Ti2VO5 [C2/c] (gap: HSE06, wavelength: 193, period: 100, width: 30, height: 300) was studied in Meep, on r2SCAN+U with the gap of HSE06, where its 193 nm transmittance as a wire-grid polarizer equals 8 %.